DFT results

Crystal & Space group & Method & Calculated least direct gap [eV] \\
\hline
LiBe2F5 & P21 & DFT (r2SCAN) & 8.91 \\